First-principles data

Si2As2H7 (P-1, #2) was studied in r2SCAN, where its r2SCAN electronic dielectric constant equals 3.39. Within r2SCAN, Al4Ag8Y (I4/mmm, #139) is found to have a magnetic moment per atom of 0.00 μ_B/atom. Within r2SCAN, NbGaSr2O6(100) (I4/m, #87) is found to have an E_vac − E_VBM of 6.36 eV. Al2Ir4CsAs2 (P4/mmm, #123) was studied in r2SCAN, where its magnetic moment per atom equals 0.00 μ_B/atom. Zn3As2S2 (C222) was studied in r2SCAN+rVV10, where its volume per atom equals 21.4 Å³/atom. Within r2SCAN, against HSE06's band edges, an As-on-Se substitution in Al2Zn2Se5 (P2_1, #4) is found to have an acceptor charge transition level referenced to the VBM of 0.51 eV, a depth of the defect's deepest level from the nearer band edge of 0.51 eV, an acceptor-related emission peak energy of 2.02 eV and a classical energy barrier to non-radiative capture at the defect of 2.59 eV. Na2MoO2F4·H2O (P2_12_12_1, #19) was studied in r2SCAN+rVV10, where its compression modulus equals 26 GPa. Within r2SCAN, Ru5Ti3B2(110) (P4/mbm, #127) is found to have a surface energy of 2.77 J/m^2. Within TASK, Ga2Nd2SrO7 (P1, #1) (remark: 4f levels left out) is found to have a TASK-calculated energy separation between the lowest direct gap and the fundamental gap of 0.00 eV. Within r2SCAN, Zn3Cs2S4 (Ibam, #72) is found to have a volume per atom of 25.8 Å³/atom. Within r2SCAN, V6Rh28Cd7Zn18Si (Cm) is found to have a density ρ of 10.08 g cm⁻³, an E_hull (compound itself excluded from the hull) of 24 meV atom⁻¹, a cohesive energy of 4.12 eV/atom and a N(EF) of 0.31 per eV per atom. Within r2SCAN, Sn2Ca5Te8(010) (Immm, #71) is found to have a surface energy of 0.39 J/m^2. Pt2Ni (R-3m, #166) was studied in r2SCAN, where its volume per atom equals 14.2 Å³/atom. GaInCs2F6 (Fm-3m, #225) was studied in r2SCAN+rVV10, where its formation energy equals -2.84 eV/atom. V2ScSr2TlO10 (P-1, #2) was studied in r2SCAN, where its volume per atom equals 14.5 Å³/atom. BeNaN (I4_1/acd, #142) was studied in r2SCAN, where its volume per atom equals 10.8 Å³/atom. YDy3Se6 (R-3, #148) was studied in HSE06 (remark: 4f levels left out), where its calculated direct band gap equals 3.06 eV and its calculated electronic band gap Eg with SOC included equals 2.93 eV. Within r2SCAN+U+rVV10, FeAs2O4(110) (P4_2/mbc, #135) is found to have a surface energy of 0.47 J/m^2. Within r2SCAN+rVV10, HfMoCo2Si2 (P21/m) is found to have a density ρ of 9.43 g cm⁻³, an E_hull (compound itself excluded from the hull) of -5 meV atom⁻¹, a cohesive energy of 6.02 eV/atom and a N(EF) of 0.47 per eV per atom. Within PBEsol, Tl2Zr3C2 (P6_3/mmc, #194) is found to have a shear modulus of 58 GPa and a modulus of elasticity in tension of 150 GPa. Within HSE06, Na2Se2O5 (P21/m) is found to have a calculated energy gap of 4.00 eV. A neutral N-site vacancy in ZrSi2N4 (P-3m1, #164) (N-rich) was studied in r2SCAN, where its defect formation energy equals 3.55 eV. α-SrSiO3 (C2/c, #15) was studied in r2SCAN, where its formation energy equals -3.27 eV/atom. Experiment gives it a formation enthalpy of -1633.9 kJ/mol (298 K). Within r2SCAN, Ti3MoC4 (Cmmm) is found to have a formation energy of -0.77 eV/atom. GaMn (Pnma, #62) was studied in r2SCAN, where its shear modulus equals 52 GPa and its modulus of elasticity in tension equals 129 GPa. Al2Ru2CoHf (P-3m1, #164) was studied in r2SCAN, where its compression modulus equals 205 GPa. Within r2SCAN, TaHfSiBO8 (I-4m2, #119) is found to have a shear modulus of 133 GPa and a modulus of elasticity in tension of 342 GPa. Pd16Hf5ScSi7 (P4/mmm, #123) was studied in r2SCAN, where its compression modulus equals 190 GPa. Al2Si34C35O (Pmm2, #25) was studied in the study of doping limits (r2SCAN, against HSE06's band edges), where its p-type doping limit relative to the valence band maximum equals 0.76 eV, its n-type doping limit below the conduction band minimum equals 0.90 eV and its lower of the n-type and p-type doping limits equals 0.76 eV. La3CSb(110) (Cmmm, #65) was studied in r2SCAN, where its surface energy equals 0.65 J/m^2. La12GaSn2VO24 (R-3) was studied in r2SCAN, where its calculated energy gap equals 1.06 eV. Within HSE06, PuCaO4 (C2/m, #12) is found to have a calculated energy gap of 1.55 eV.